DFT results

[r²SCAN] In-Ga-Zn oxide (amorphous, 5:1:6 metal atomic ratio), In atom (with a share of the trapped electrons; neighbours O at 2.10, 2.10 and 2.13 Å; nearest metal In at 2.86 Å; 1.85 Å from the defect) at an O vacancy (charge 0; the missing O was bonded to 2 In and 2 Zn; nearest metals Zn at 1.7 Å, In at 1.8 Å, In at 2.0 Å, Zn at 2.4 Å and Zn at 3.1 Å) (remark: not checked against measurements; a learned potential made the glass; with the core hole its sign may differ): initial-state In 1s core-level binding energy shift relative to the In average in the defect-free film = 0.56 eV, initial-state In 1s core-level binding energy shift relative to the same atom in the defect-free structure = 0.33 eV
[r²SCAN] fcc Cu symmetric tilt Σ5 (310)/[001] GB with Pd solute, substituting for Cu 1.1 Å from the boundary plane, one solute atom per 0.81 nm² (remark: this method missed its lab check): segregation energy from substitutional solution in bulk copper (negative when the solute is bound) = 0.07 eV
[PBEsol on r²SCAN+rVV10 geometries] anatase TiO2 co-doped with 1 In and 1 P on Ti sites per 8 formula units, lowest arrangement found, stress-free, space group Cm, the ideal anatase cell's axes a ≤ b (remark: this method missed its lab check): electronic dielectric constant along a = 6.25, ε_∞ (E ∥ b) = 5.72, optical permittivity ε_∞ along c = 5.32
[scalar-relativistic Hartree-Fock] pair of neutral Ge and Au atoms in vacuum, lowest electronic state found, classical scattering by the repulsive part of the potential, by centre-of-mass energy (remark: not checked against measurements): cross section for momentum transfer at an energy of 100 eV = 4.79 Å², cross section for momentum transfer at an energy of 300 eV = 3.13 Å², cross section for momentum transfer at an energy of 1000 eV = 1.76 Å², cross section for momentum transfer at an energy of 3000 eV = 0.978 Å²
[r²SCAN+rVV10] amorphous SiOCN with 11 at.% H (Si40O40N18C10H14 model), reaction Si-N + H2 → Si-H + H-N of one molecule with one Si-N bond, at one 1.74 Å bond picked for a low transition state, with the attacked Si bonded to 1 O, 1 N and 2 C, and the leaving N to 1 H and 2 Si at angles of 113° and 121° to the bond (remark: the glass is a bond-switching model): ΔE_ZPE (free gas + empty glass → pre-reactive complex) = 0.04 eV, ZPVE contribution to the reaction energy ΔE_r (w.r.t. the gas-phase reactant and guest-free glass) = 0.27 eV
[transition-state theory with Eckart tunneling on PBE0-D3(BJ)//ωB97X-D3(BJ) (ωB97X-V for some structures)] the gas-phase ligand exchange WF6 + AlI3 → WF5I + AlFI2 (remark: not checked against measurements; part of the path wasn't followed, so the barrier may be higher): decadic logarithm of the reaction rate constant in cm³ per molecule per second at 100 °C in the high-pressure limit = -18.2, decadic logarithm of the reaction rate constant in cm³ per molecule per second at 200 °C in the high-pressure limit = -17.4, decadic logarithm of the reaction rate constant in cm³ per molecule per second at 300 °C in the high-pressure limit = -16.9, decadic logarithm of the reaction rate constant in cm³ per molecule per second at 400 °C in the high-pressure limit = -16.5
[rev-vdW-DF2] adsorbed CH2C(C)CH on ε-TaN(10-11) (N termination): d_min(C–Ta), adsorbate C to surface Ta = 2.13 angstrom, d_min(C–N), adsorbate C to surface N = 1.40 angstrom, max. C-C bond length (adsorbate) = 1.49 angstrom, longest carbon-hydrogen bond length in the adsorbate = 1.10 angstrom
[RPBE//rev-vdW-DF2] SiH3CH3 adsorbed on Si-terminated IrSi(011) (axes b < a < c) precovered with 3.2 (Cp) per nm², 1.57 nm² cell (remark: the same calculation in rev-vdW-DF2 missed its lab check on clean surfaces): adsorption energy E_ads (negative = bound) = 0.18 eV
[LAK on r²SCAN geometries] amorphous In-Ga-Zn oxide (In:Ga:Zn = 1:3:6), Ga atom (neighbours O at 1.81, 1.85, 1.90 and 1.92 Å; nearest metal In at 2.91 Å; 2.73 Å from the defect) at interstitial H (charge 0; as H on metal; nearest metals Zn at 1.8 Å, Zn at 2.4 Å, Ga at 2.7 Å, Ga at 2.8 Å and In at 3.3 Å) (remark: a learned potential made the glass; the structure isn't a minimum in HSE06; the isotropic part lacks core polarization; this form is never the stable one in HSE06): ⁶⁹Ga isotropic hyperfine coupling constant = -26.3 MHz, ⁶⁹Ga principal hyperfine coupling (smallest in magnitude) = -25.6 MHz, ⁶⁹Ga hyperfine tensor eigenvalue of second-largest magnitude = -25.9 MHz, largest-magnitude ⁶⁹Ga A-tensor principal component = -27.3 MHz
[r²SCAN] interstitial H at the interface between SiO2 and Si0.75Ge0.25(001) strained to the Si lattice, 5.6 Å into the amorphous SiO2 from interface 1, bonded to 1 O at charge +1, bonded to 1 Si at charge -1 (remark: one site in one model; its depth differs with its charge; the same calculation in HSE06 missed its lab check): E_t − E_v (+1/-1), Si0.75Ge0.25 = 0.37 eV
[transition-state theory on optB88-vdW//r²SCAN+rVV10] a-InGaZnO4 (6.9 OH/nm²), reaction [C6H6N]* + MoO2Cl2 → Cl* + [C6H6N]MoO2Cl at a full inhibitor layer of aniline (bound by aniline + OH* → C6H6N* + H2O; 4.3 per nm²), less one molecule per cell,, 1.16 nm² cell, gas at 10 Pa (remark: not checked against measurements; in the adsorbed product the ligand only bridges to the surface; one patch of a glass that a learned potential made; the slab has a lower form; with estimated vibrations): Arrhenius activation energy for desorption of the gaseous product at 400 °C = 1.36 eV, base-10 logarithm of the product desorption rate constant in s⁻¹ at 400 °C = 7.8
[LDA] perovskite compound SrTiO3, (001) film clamped to the lattice of SrRuO3, space group P1, pseudocubic axes a ≤ b, single domain at 0 K and fixed strain (remark: the same calculation in r2SCAN+rVV10 missed its lab check; functionals disagree on how polar it is; the cell is polar, so this may be a frozen ferroelectric's response; its symmetry isn't settled; r2SCAN+rVV10 missed a lab check of how strain shifts anatase's soft mode; omits the quantum motion that keeps real SrTiO3 non-polar): out-of-plane polarization change ΔP_⊥ under a field of 1 MV/cm applied in the softer sense = 18.32 μC/cm2, ESD (1 MV/cm, field normal to film, softer sense) = 6.02 J/cm³
[HSE06] monoclinic Ga2O3, Pt_Ga, in its lowest form at each charge (remark: the supercell may bias an open shell's anisotropy; not checked against measurements): lowest eigenvalue of the elastic dipole tensor in charge state 0 (positive for lattice expansion) = 4.4 eV, second-largest principal component of the elastic dipole tensor for charge state 0 (positive if the defect expands the lattice) = 5.3 eV, elastic dipole tensor, max. principal value (q = 0, > 0 for expansion) = 11.6 eV
[r²SCAN+rVV10] otherwise hydrogen-covered silicon (001)-(2×1) surface, reaction GeCl4(g) → GeCl3* + Cl* (dissociative adsorption; GeCl3 goes to the Si atom and Cl to the Ge atom) at neighbouring atoms of two dimers in one row (bare Si and bare Ge), 2.36 nm² cell: r(Ge-Si), bond formed, in the product geometry = 2.40 angstrom, r(Cl-Ge), bond formed, in the product geometry = 2.18 angstrom
[LDA] perovskite SrTiO3 supercell of 8 formula units with 2 O replaced by N and another 1 O removed, lowest arrangement found, stress-free, space group P1, pseudocubic axes a ≤ b ≤ c (remark: not checked against measurements): lattice parameter a = 3.856 angstrom, length of lattice vector b = 3.864 angstrom, lattice parameter c = 3.870 angstrom, cell volume divided by the number of formula units = 57.66 Å3, average M–X–M angle between connected octahedra = 170.5 degrees, maximum angular distortion of the unit cell from 90° = 0.1 degrees
[HSE06] Li7Sn2 (#65), r2SCAN structure, axes c < a < b: ballistic conductance per unit area across the (111) plane = 0.185 ×10¹⁵ S/m²